DFT results

1. interstitial O in the HfO2/Ge(001) interface region, 5.9 Å into the amorphous HfO2 from interface 1, the upper (001) face of Ge against HfO2, bonded to 3 Hf + 1 O at charge 0, bonded to 3 Hf at charge -2: HISS (remark: one site in one model; includes a wider rearrangement of the stack; the defect moves or rebonds away from this site; its depth differs with its charge; the same calculation in HSE06 missed its lab check) effective correlation energy U (charge -1) -1.89 eV
2. an O vacancy near the interface of amorphous HfO2 on amorphous Al2O3, 3.0 Å into the amorphous HfO2 from interface 1, at a site bonded to 3 Hf: HSE (remark: one site in one model; not converged with the cell's size; a lower structure may be missing; this method missed its lab check) effective correlation energy U (charge +1) -0.27 eV
3. a Si vacancy near the interface of SiO2 on Si(111), 1.9 Å into the Si from interface 1, at a site bonded to 4 Si: HISS (remark: one site in one model; a nearby site is lower; a lower state of another sort isn't counted; the same calculation in HSE06 missed its lab check) effective correlation energy U (charge +1) 0.56 eV, effective correlation energy U (charge 0) 0.72 eV
4. interstitial-type H defect near the boundary of non-crystalline La2O3 on non-crystalline HfO2, on the a-La2O3 side, 1.2 Å from interface 1, bonds: 1 O at charge +1, 3 La at charge -1: TASK (remark: one site in one model; includes a wider rearrangement of the stack; the H stays a proton, with its electrons on the stack's own atoms; not converged with the cell's size; the same calculation in HSE06 missed its lab check) effective correlation energy U (charge 0) -2.68 eV
5. Ge vacancy near the SiO2/strained Si0.5Ge0.5(001) interface (in-plane lattice parameter of Si), 9.0 Å into Si0.5Ge0.5 from interface 2, local environment 2 Ge + 2 Si: TASK (remark: one site in one model; a nearby site is lower; a lower state of another sort isn't counted; not converged with the cell's size; the same calculation in HSE06 missed its lab check) effective correlation energy U (charge 0) 0.50 eV, effective correlation energy U (charge -1) 0.11 eV
6. O vacancy near the interface of HfO2/SiO2 on Si(001) (model 2), 0.6 Å inside a-SiO2, from interface 3, the second interface of SiO2 with HfO2, site with 1 Hf + 1 Si neighbours: TASK (remark: one site in one model; a nearby site is lower; a lower state of another sort isn't counted; the same calculation in HSE06 missed its lab check) effective correlation energy U (charge +1) 0.03 eV
7. C on Si's site near the interface of Al2O3 on 4H-SiC(0001), 0.6 Å into the 4H-SiC from interface 2, the C face, (000-1), of 4H-SiC against Al2O3, at a site bonded to 4 C: HSE (remark: one site in one model; includes a wider rearrangement of the stack; not converged with the cell's size; this method missed its lab check) effective correlation energy U (charge -1) 1.23 eV
8. interstitial-type O defect near the boundary of non-crystalline Al2O3 on non-crystalline In3GaZn2O8, 2.5 Å into the amorphous In3GaZn2O8 from interface 2, bonded to 1 Ga + 2 In + 1 Zn at charge +1, bonded to 3 In + 1 Zn at charge -2: TASK (remark: one site in one model; not converged with the cell's size; the same calculation in HSE06 missed its lab check) effective correlation energy U (charge -1) -0.49 eV
9. O-site N near the a-HfO2/a-InGa3Zn2O8 interface, 1.5 Å deep in the a-InGa3Zn2O8 layer measured from interface 1, bonded to 2 Ga and 1 Hf: TASK (remark: one site in one model; includes a wider rearrangement of the stack; not converged with the cell's size; the same calculation in HSE06 missed its lab check) effective correlation energy U (charge 0) -1.11 eV
10. single O vacancy near where noncrystalline Al2O3 meets the (11-20) face of ZnO, a-Al2O3 side, 4.2 Å from interface 1, site with 3 Al nearest neighbors: HISS (remark: one site in one model; a lower structure may be missing; the same calculation in HSE06 missed its lab check) effective correlation energy U (charge +1) -1.64 eV
11. interstitial O near the interface of HfO2/SiO2 on Si0.5Ge0.5(001) strained to Si, 0.1 Å into the amorphous SiO2 from interface 1, the upper (001) face of Si0.5Ge0.5 against SiO2, bonded to 2 Si at charge 0, bonded to 2 Si at charge -2: TASK (remark: one site in one model; the defect moves or rebonds away from this site; not converged with the cell's size; the same calculation in HSE06 missed its lab check) effective correlation energy U (charge -1) -0.88 eV
12. O vacancy near the amorphous SiO2/β-Ga2O3(-201) interface, site 1.7 Å inside β-Ga2O3, measured from interface 2, coordinated by 3 Ga: HSE (remark: one site in one model; a nearby site is lower; a lower state of another sort isn't counted; includes a wider rearrangement of the stack; not converged with the cell's size; this method missed its lab check) effective correlation energy U (charge +1) -0.12 eV
13. O vacancy near the interface of nitrided SiO2 on 4H-SiC(11-20), a-SiO2 side, 2.0 Å from interface 1, site with 2 Si nearest neighbors: r²SCAN (remark: one site in one model; the same calculation in HSE06 missed its lab check) effective correlation energy U (charge +1) -1.20 eV
14. Al_Si substitutional defect near the SiO2/Al0.25Ga0.75N interface, polar-face model, 1.7 Å into amorphous SiO2 from interface 1 (metal-polar Al0.25Ga0.75N(0001)/SiO2), site bonded to 4 O: TASK (remark: one site in one model; involves a charge at which the stack's own anions bond to each other; the same calculation in HSE06 missed its lab check) effective correlation energy U (charge 0) 0.58 eV
15. Cu_i point defect near the SiO2-on-Si3N4 interface, 0.5 Å into the amorphous SiO2 from interface 2, bonded to 2 N + 2 O at charge +2, bonded to 1 N + 1 O + 2 Si at charge -1: HISS (remark: one site in one model; its depth differs with its charge; the same calculation in HSE06 missed its lab check) effective correlation energy U (charge +1) 4.24 eV
16. O vacancy close to the Ge(111)/GeO2 interface, a-GeO2 side, 3.0 Å from interface 1, site with 2 Ge nearest neighbors: r²SCAN (remark: one site in one model; not converged with the cell's size; the same calculation in HSE06 missed its lab check) effective correlation energy U (charge +1) -1.70 eV
17. an In dangling bond (backed by two As and one O) near the interface of HfO2 on In-terminated InAs(001), 0.2 Å into the InAs from interface 1, the upper cation-terminated (001) face of InAs against HfO2: HSE (remark: one site in one model; this method failed its lab check on Si and SiC) effective correlation energy U (charge 0) -0.02 eV
18. missing Si atom close to the Si3N4/Si(001) heterointerface, 9.3 Å from interface 1 into the Si, bonded to 4 Si atoms: r²SCAN (remark: one site in one model; a nearby site is lower; a lower state of another sort isn't counted; the same calculation in HSE06 missed its lab check) effective correlation energy U (charge +1) 0.33 eV
19. interstitial hydrogen near the SiO2-on-Si0.75Ge0.25(110) interface, Si0.75Ge0.25 strained to Si, d = 0.4 Å from interface 1 into a-SiO2, bonding: 1 Si (q = +1), 1 Si (q = -1): TASK (remark: one site in one model; its rebonding leaves an atom further out short of a bond; the same calculation in HSE06 missed its lab check) effective correlation energy U (charge 0) -1.01 eV
20. interstitial H near the interface of HfO2/SiO2 on Si0.75Ge0.25(001) strained to Si, 0.0 Å into the Si0.75Ge0.25 from interface 1, the upper (001) face of Si0.75Ge0.25 against SiO2, bonded to 1 Ge + 1 Si at charge +1, bonded to 1 Si at charge -1: r²SCAN (remark: one site in one model; the same calculation in HSE06 missed its lab check) effective correlation energy U (charge 0) 0.22 eV
21. O_i in a-Ga2O3, site where it relaxes to a peroxide ion at charge 0, O bonded to Ga (2.14, 2.16 Å) and its partner O to Ga (1.84 Å): HSE (remark: a learned potential made the glass; not checked against measurements, and a related check on crystals missed; a single hole may be bound too weakly; one site in one model; a lower form of another sort isn't counted) effective correlation energy U -1.20 eV
22. interstitial O in a non-crystalline In-Ga-Zn mixed oxide (In:Ga:Zn = 1:3:2 by moles of metal), at a site where it rests at charge 0 as a peroxide ion, with O bonded to Ga at 1.94 Å, Ga at 2.12 Å, and O bonded to Zn at 2.02 Å, Ga at 2.16 Å, Zn at 2.19 Å: DD-PBE0 (remark: a learned potential made the glass; not checked against measurements, and a related check on crystals missed; a single hole may be bound too weakly; one site in one model; a lower form of another sort isn't counted) effective correlation energy U -0.60 eV
23. interstitial O in amorphous In-Zn oxide (In:Zn = 5:1), at a site where it rests at charge 0 as a peroxide ion, with O bonded to Zn at 2.02 Å, Zn at 2.04 Å, In at 2.26 Å, and O bonded to In at 2.14 Å, In at 2.15 Å: DD-PBE0 (remark: a learned potential made the glass; not checked against measurements, and a related check on crystals missed; a single hole may be bound too weakly; one site in one model; includes a lasting rearrangement of the glass) effective correlation energy U 0.45 eV
24. gallium vacancy near the interface of an Al2O3 layer on the Ga-terminated GaAs(001) surface, IF 1, upper cation-terminated (001) GaAs face against Al2O3, depth 6.1 Å in GaAs, NN: 4 As: TASK (remark: one site in one model; not converged with the cell's size; a broken-symmetry spin state; the same calculation in HSE06 missed its lab check) effective correlation energy U (charge -2) 0.37 eV
25. oxygen at an interstitial site near the junction of monoclinic-phase HfO2(001) and amorphous SiO2, 6.3 Å into the monoclinic HfO2 from interface 1, bonded to 3 Hf + 1 O at charge +2, bonded to 3 Hf at charge -2: TASK (remark: one site in one model; the defect moves or rebonds away from this site; its depth differs with its charge; the same calculation in HSE06 missed its lab check) effective correlation energy U (charge -1) -0.53 eV
26. vacant O site near the amorphous Al2O3/monolayer MoS2 interface, a-Al2O3 side, 5.3 Å from interface 2, site with 3 Al nearest neighbors: HSE06+D3(BJ) (remark: one site in one model; a nearby site is lower; a lower state of another sort isn't counted; not converged with the cell's size; a lower structure may be missing; this method missed its lab check) effective correlation energy U (charge +1) -1.29 eV
27. gallium vacancy near the heterointerface of pseudomorphic Al0.5Ga0.5N grown on GaN(0001), Al0.5Ga0.5N side, 4.1 Å from interface 1, adjacent GaN (0001) with Ga polarity, 4 N bonded site: HSE (remark: one site in one model; the defect moves or rebonds away from this site; a broken-symmetry spin state; this method missed its lab check) effective correlation energy U (charge +2) -0.67 eV, effective correlation energy U (charge +1) 0.30 eV
28. extra oxygen atom in an interstitial position near the boundary between HfO2 (amorphous) and MoS2 (monolayer), 0.0 Å into the monolayer MoS2 from interface 2, bonded to 1 Hf + 1 S at charge 0, bonded to 1 Hf + 1 S at charge -2: HSE06+D3(BJ) (remark: one site in one model; includes a wider rearrangement of the stack; not converged with the cell's size; this method missed its lab check) effective correlation energy U (charge -1) -0.08 eV
29. As substituting for Ga near the interface of Al2O3 with the cation-terminated In0.5Ga0.5As(001) surface, d = 0.6 Å from interface 1 on the In0.5Ga0.5As side, upper In0.5Ga0.5As (001) face with cation termination contacting Al2O3, 2×As + 2×O coordination: HISS (remark: one site in one model; not converged with the cell's size; the same calculation in HSE06 missed its lab check) effective correlation energy U (charge +1) -0.27 eV, effective correlation energy U (charge 0) 1.36 eV, effective correlation energy U (charge -1) 0.11 eV
30. interstitial H in the Si2N2O/Si(001) interface region, 5.6 Å into Si, measured from interface 1, 2 Si bonds (q = +1), 1 Si bonds (q = -1): r²SCAN (remark: one site in one model; its depth differs with its charge; the same calculation in HSE06 missed its lab check) effective correlation energy U (charge 0) -0.12 eV
31. N on O's site near the interface of amorphous Al2O3 on amorphous InGa3Zn2O8, 2.5 Å into the amorphous InGa3Zn2O8 from interface 1, at a site bonded to 2 Ga + 2 Zn: HISS (remark: one site in one model; includes a wider rearrangement of the stack; not converged with the cell's size; an unsure charge correction; the same calculation in HSE06 missed its lab check) effective correlation energy U (charge +4) 0.15 eV, effective correlation energy U (charge +3) -0.72 eV, effective correlation energy U (charge +2) 0.50 eV, effective correlation energy U (charge +1) -0.58 eV
32. interstitial O near the interface of amorphous Al2O3 on amorphous InGaZn4O7, 0.1 Å into the amorphous Al2O3 from interface 1, bonded to 2 O at charge +2, bonded to 2 Al + 3 Zn at charge -2: HSE (remark: one site in one model; includes a wider rearrangement of the stack; the defect moves or rebonds away from this site; not converged with the cell's size; this method missed its lab check) effective correlation energy U (charge -1) -0.28 eV